Computed values

Calculations on Ba2SnSbO6 [R3m] with r2SCAN+rVV10 yield a T_vis (daylight, 10 nm thick film) of 52 %, a −ε_1/ε_2 at 633 nm of 0.00, a reflectivity R(λ = 633 nm) of 31 %, a ΔR between polarizations at 633 nm of 5 points, a mean imaginary relative permittivity ε″ due to interband transitions in the 800–2500 nm range of 0.0 and a mean absorption cross section per unit volume of a small sphere in water at wavelengths from 700 to 1350 nm of 0.1 μm² per μm³.
Calculations on LiBe2GaTe4 [I-42m] (temperature: 300) with Boltzmann equation in PET-MAD, on a structure that the potential relaxed and DFT didn't yield a mean lattice thermal conductivity κ_L at 300 K (BTE, machine learning potential) of 14.71 W m⁻¹ K⁻¹, a lattice thermal conductivity along the most conductive direction at 300 K from the Boltzmann transport equation with a machine-learned potential of 15.94 W m⁻¹ K⁻¹, a lattice thermal conductivity along the least conductive direction at 300 K (BTE, machine-learned potential) of 14.09 W m⁻¹ K⁻¹, an anisotropy factor κ_lat(max)/κ_lat(min) at T = 300 K from the BTE with MLIP force constants of 1.13, an average isotopically pure lattice thermal conductivity at 300 K (BTE, machine-learning potential) of 15.97 W m⁻¹ K⁻¹ and a MLIP-predicted mean relative line width of the phonon modes at 300 K from the Peierls-Boltzmann equation of 0.69 %.
Calculations on PbHfSe3 [Pnma, #62] (temperature: 300) with Boltzmann equation in PET-MAD, on a structure that the potential relaxed and DFT didn't yield an average isotopically pure lattice thermal conductivity at 300 K (BTE, machine-learning potential) of 0.88 W m⁻¹ K⁻¹, a MLIP-predicted mean relative line width of the phonon modes at 300 K from the Peierls-Boltzmann equation of 3.82 %, a wave-like tunneling fraction of κ_L at 300 K from the Boltzmann transport equation with a machine learning potential of 12.05 %, a four-phonon scattering rate normalized to the total rate for heat-carrying phonons at 300 K (BTE with MLP force constants) of 14.4 % and a Λ_50 at 300 K (phonon BTE, MLIP) of 9.8 nm.
Calculations on Y6Bi5Te7 [Pccm, #49] with r2SCAN+rVV10 yield a volume per atom of 29 Å³ per atom.
Calculations on Nb5V4O12 [Pmn21, #31] (double counting: following, bands: r2scan, kelvin: 600, wavelength: 633) with r2SCAN+DMFT at 600 K with no U on the anions yield a paramagnetic-phase gap from DMFT optics of 1.3 eV, a reflectivity at 633 nm (DMFT) of 34 %, an α(633 nm) from DMFT of 23.3 per μm, a photon energy at which an insulator's DMFT absorption coefficient reaches 5 μm⁻¹ of 1.4 eV and a fraction of incident solar energy absorbed by the 200 nm insulating layer in DMFT of 66 %.
With r²SCAN, we obtain for HgGe5Si2As2 [I-4m2, #119] a formation energy of 0.0 eV/atom.
Calculations on sodium aurate (NaAuO2) [C2/m, #12] (temperature: 300) with Boltzmann equation in the hybrid HSE06 yield an average lattice thermal conductivity at 300 K from the Boltzmann transport equation (HSE06) of 15.43 W m⁻¹ K⁻¹, a smallest eigenvalue of the HSE06 κ_l tensor at 300 K of 2.86 W m⁻¹ K⁻¹, a κ_lat anisotropy (most conductive over least conductive direction) at T = 300 K in HSE06 of 13.7, a HSE06 average phonon linewidth-to-frequency ratio at 300 K of 2.8 % and a HSE06 BTE fraction of phonon thermal conductivity arising from intermode tunneling at 300 K of 1.00 %.
With a fit to the RPA's screening (on r2SCAN's bands), we obtain for barium selenite (BaSeO3) [Cc, #9] an inverse screening length of 1.36 Å⁻¹.
Calculations on Sr2BiI [Fd-3m] with r2SCAN+rVV10 yield a density of 5.25 g/cm³, a decomposition energy (negative if stable) of 16 meV/atom and a cohesive energy of the solid of 3.44 eV/atom.
Calculations on ordered In0.25Al0.75P [Pmn21, #31] with HSE yield a formation energy of -0.6 eV/atom.
In experiments on IBr (Cmc21), the density is 4.4157 g/cm³ (273 K). With HSE06+D3, we obtain for iodine(I) bromide (IBr) [Cmcm, #63] (no spin) a theoretical smallest direct band-gap energy E_g,dir of 2.57 eV and a density of 4.81 g/cm³.
Calculations on thulium oxide iodide (TmOI) [P4/nmm, #129] with r2SCAN+rVV10 yield a formation energy of -3.1 eV/atom.